DFT results

the fifth intermediate in the aqueous cleavage of the Si-O bond of Si(OH)F2-OSiH3 (a cluster model of SiO2) by two HF (3 further explicit waters, etchant at 1 mol/L, its parts already together, associative path; at this point: adduct) was studied in B3LYP-D4/C-PCM, where its Si–O_LG distance (LG: leaving group) equals 1.897 angstrom.

the intermediate in the aqueous cleavage of the Si-O bond of Si(OH)3-OH by H2F3⁻ (3 further explicit waters, etchant at 1 mol/L, associative path; at this point: adduct) was studied in B3LYP-D4/C-PCM, where its Si–O_LG distance (LG: leaving group) equals 1.893 angstrom, its new Si–F bond length equals 1.704 angstrom and its entering group–reaction centre–leaving group bond angle equals 177 °.

the first transition state in the aqueous cleavage of the Si-O bond of Si(OH)2-O in the ring Si(OH)2O(SiH2O) (a cluster model of strained SiO2) by HF (3 further explicit waters, etchant at 1 mol/L, associative path; at this point: Si-F forms) was studied in B3LYP-D4/C-PCM, where its Si–O_LG distance (LG: leaving group) equals 1.700 angstrom, its magnitude of the imaginary wavenumber equals 134 1/cm, its forming Si–F bond distance equals 2.452 angstrom and its angle between the forming bond and the leaving-group bond equals 167 °.

the transition state of the gas-phase reaction Hf(CH3O)3Cp + cyclo[CH2SiH2CH2SiH2] → Hf(CH2SiH2CH2SiH2OCH3)(CH3O)2Cp (singlet path; second reactant: a molecular model of a carbosilane ring of two Si; surface modeled: a low-k organosilicate) was studied in ωB97X-D3(BJ), where its forming Si–O bond length equals 1.82 angstrom and its Mayer bond order (MBO) of the Si–O bond being formed equals 0.65.

Within B3LYP-D4/C-PCM, the third intermediate in the aqueous cleavage of the Si-O bond of Si(OSiH3)(OH)2-OSiH3 (a cluster model of SiO2) by water (helped by HF) (3 further explicit waters, etchant at 1 mol/L, associative path; at this point: adduct) is found to have a Si–O_LG distance (LG: leaving group) of 1.945 angstrom.

the first intermediate in the aqueous cleavage of the Si-O bond of SiF3-OSO2OH (a cluster model of SiO2 in sulfuric acid) by water (3 further explicit waters, in pure water, associative path; at this point: adduct) was studied in B3LYP-D4/C-PCM, where its Si–O_LG distance (LG: leaving group) equals 1.660 angstrom.

the first transition state in the aqueous cleavage of the Si-O bond of Si(C2H5)(OH)2-OSiH3 (a cluster model of a low-k film or a silane's monolayer) by F⁻ (3 further explicit waters, etchant at 1 mol/L, associative path; at this point: Si-F forms) was studied in B3LYP-D4/C-PCM, where its Si–O_LG distance (LG: leaving group) equals 1.681 angstrom, its magnitude of the imaginary wavenumber equals 153 1/cm, its forming Si–F bond distance equals 2.269 angstrom and its angle between the forming bond and the leaving-group bond equals 171 °.

Within B3LYP-D4/C-PCM, the second intermediate in the aqueous cleavage of the Si-O bond of SiF3-OB(OH)2 (a cluster model of borosilicate glass) by OH⁻ (3 further explicit waters, etchant at 1 mol/L, associative path; at this point: adduct) is found to have a Si–O_LG distance (LG: leaving group) of 1.764 angstrom.

the second transition state in the aqueous cleavage of the Si-O bond of Si(OSiH3)3-OSiH3 (a cluster model of SiO2) by acid hydrolysis with H3O⁺ (3 further explicit waters, etchant at 1 mol/L, associative path; at this point: H transfer) was studied in B3LYP-D4/C-PCM, where its Si–O_LG distance (LG: leaving group) equals 1.832 angstrom and its magnitude of the imaginary wavenumber equals 402 1/cm.

Within B3LYP-D4/C-PCM, the third transition state in the aqueous cleavage of the Si-O bond of Si(OSiH3)2(NH2)-OSiH3 (a cluster model of silicon oxynitride) by acid hydrolysis with H3O⁺ (3 further explicit waters, etchant at 1 mol/L, associative path; at this point: H transfer) is found to have a Si–O_LG distance (LG: leaving group) of 1.840 angstrom and a magnitude of the imaginary wavenumber of 520 1/cm.

Within ωB97X-D3(BJ), the gas-phase reaction Si(CH3)3(OCH3) + cyclo[CH2SiH2CH2SiH2] → Si(CH3)3(CH2SiH2CH2SiH2OCH3) (second reactant: a molecular model of a carbosilane ring of two Si; surface modeled: a low-k organosilicate) is found to have a Si···O separation in the product after cleavage of this bond of 3.73 angstrom, a Si-O Mayer BO (cleaved bond, product) of 0.00, a newly formed Si–C bond distance in the product of 1.88 angstrom, a Mayer bond order of the new Si-C bond in the product of 1.03, a newly formed Si–O bond distance in the product of 1.65 angstrom and a Mayer bond order of the new Si-O bond in the product of 1.08.

the second saddle point on the path by which HF and H3O⁺ together cleave the Si–O bond of the SiO2 model compound SiF3-OSiH3 in water (3 further explicit waters, etchant at 1 mol/L, its parts already together, associative path; at this point: H transfer) was studied in B3LYP-D4/C-PCM, where its Si–O_LG distance (LG: leaving group) equals 1.803 angstrom and its magnitude of the imaginary wavenumber equals 435 1/cm.

TS1 for Si-O cleavage of Si(OSiH3)(OH)2-OSiH3 (SiO2 cluster model) by HF + H3O⁺ in aqueous solution (3 further explicit waters, etchant at 1 mol/L, its parts already together, associative path; at this point: Si-F forms and 3 H transfers) was studied in B3LYP-D4/C-PCM, where its Si–O_LG distance (LG: leaving group) equals 1.624 angstrom, its magnitude of the imaginary wavenumber equals 189 1/cm, its forming Si–F bond distance equals 2.197 angstrom and its angle between the forming bond and the leaving-group bond equals 83 °.

the first intermediate along the pathway for aqueous Si–O cleavage by HF in SiO2 modeled as the Si(OSiH3)(OH)2-OSiH3 cluster (4 further explicit waters, etchant at 1 mol/L, associative path; at this point: adduct) was studied in B3LYP-D4/C-PCM, where its Si–O_LG distance (LG: leaving group) equals 1.766 angstrom, its new Si–F bond length equals 1.747 angstrom and its entering group–reaction centre–leaving group bond angle equals 180 °.

Within B3LYP-D4/C-PCM, the second transition state in the aqueous cleavage of the Si-O bond of Si(CH3)3-OSi(OH)3 (a cluster model of a silylated oxide or low-k film) by HF with acetic acid (3 further explicit waters, etchant at 1 mol/L, its parts already together, associative path; at this point: Si-O breaks and 3 H transfers) is found to have a Si–O_LG distance (LG: leaving group) of 2.081 angstrom and a magnitude of the imaginary wavenumber of 348 1/cm.

the gas-phase reaction Si(OCH3)3(CH2CH2CH3) + Si(OH)(OSiH3)3 → Si(OCH3)2(CH2CH2CH3)(OSi(OSiH3)3) + CH3OH (second reactant: a molecular model of a lone silanol; surface modeled: silica) was studied in ωB97X-D3(BJ), where its length of the reacting Si–O bond in the first reactant equals 1.64 angstrom, its Mayer bond order of the reacting Si-O bond in the first reactant equals 1.21, its Si partial charge in the first reactant (Hirshfeld scheme) equals 0.51 e, its H–O interatomic distance for the bond undergoing reaction in the second reactant equals 0.96 angstrom and its Mayer bond order of the reacting H-O bond in the second reactant equals 0.93.

Within B3LYP-D4/C-PCM, the first transition state in the aqueous cleavage of the Si-O bond of Si(CH3)3-OSiH3 (a cluster model of a low-k organosilicate) by water (helped by ethylenediamine) (3 further explicit waters, etchant at 1 mol/L, associative path; at this point: Si-O forms and H transfer) is found to have a Si–O_LG distance (LG: leaving group) of 1.771 angstrom, a magnitude of the imaginary wavenumber of 144 1/cm, a forming Si–O bond distance of 2.403 angstrom and an angle between the forming bond and the leaving-group bond of 173 °.

the second intermediate in the aqueous cleavage of the Si-O bond of Si(OH)3-OSn(OH)3 (a cluster model of a silicate of Sn) by HF2⁻ (3 further explicit waters, etchant at 1 mol/L, associative path; at this point: adduct) was studied in B3LYP-D4/C-PCM, where its Si–O_LG distance (LG: leaving group) equals 1.644 angstrom, its new Si–F bond length equals 1.721 angstrom and its entering group–reaction centre–leaving group bond angle equals 93 °.

Within ωB97X-D3(BJ), the reactant complex of the gas-phase reaction Al(CH3CH(CH3)O)(CH3)2 + cyclo[CH2SiH2CH2SiH2] → Al(CH2SiH2CH2SiH2OCH(CH3)2)(CH3)2 (singlet; second reactant: a molecular model of a carbosilane ring of two Si; surface modeled: a low-k organosilicate) is found to have a r(Si–O) for the bond made in the reaction of 3.03 angstrom and a MBO of the Si–O bond that forms in the reaction of 0.00.

Within B3LYP-D4/C-PCM, the intermediate in the aqueous cleavage of the Si-O bond of Si(OH)3-OGe(OH)3 (a cluster model of SiGe's oxide) by H3PO4 (3 further explicit waters, etchant at 1 mol/L, associative path; at this point: adduct) is found to have a Si–O_LG distance (LG: leaving group) of 1.682 angstrom.

Within B3LYP-D4/C-PCM, the first transition state in the aqueous cleavage of the Si-O bond of Si(CH3)(OH)2-OSiH3 (a cluster model of a low-k organosilicate) by water (helped by H2PO4⁻) (3 further explicit waters, etchant at 1 mol/L, associative path; at this point: Si-O forms and H transfer) is found to have a Si–O_LG distance (LG: leaving group) of 1.793 angstrom, a magnitude of the imaginary wavenumber of 168 1/cm, a forming Si–O bond distance of 1.865 angstrom and an angle between the forming bond and the leaving-group bond of 177 °.

the second intermediate in the aqueous cleavage of the Si-O bond of Si(OSiH3)F2-OSiH3 (a cluster model of SiO2) by water (helped by acetic acid) (3 further explicit waters, etchant at 1 mol/L, associative path; at this point: adduct) was studied in B3LYP-D4/C-PCM, where its Si–O_LG distance (LG: leaving group) equals 1.672 angstrom.

the first transition state in the aqueous cleavage of the Si-O bond of Si(OH)F2-OSiH3 (a cluster model of SiO2) by HF2⁻ with NH4⁺ (3 further explicit waters, etchant at 1 mol/L, its parts already together, associative path; at this point: Si-F forms) was studied in B3LYP-D4/C-PCM, where its Si–O_LG distance (LG: leaving group) equals 1.622 angstrom, its magnitude of the imaginary wavenumber equals 138 1/cm, its forming Si–F bond distance equals 2.134 angstrom and its angle between the forming bond and the leaving-group bond equals 84 °.

the second transition state of Si-O bond breaking during aqueous etching of SiO2 with H2SO4 (modeled by the Si(OSiH3)(OH)2-OSiH3 cluster) (3 further explicit waters, etchant at 1 mol/L, its parts already together, associative path; at this point: Si-O breaks) was studied in B3LYP-D4/C-PCM, where its Si–O_LG distance (LG: leaving group) equals 2.367 angstrom and its magnitude of the imaginary wavenumber equals 109 1/cm.